PBEsol+D3(BJ) gives orthorhombic MgHg₂Te₃ [Imm2, orthorhombic] (at 2 GPa) a softest optical mode frequency at q = 0 (negative if unstable) of 15.32 1/cm.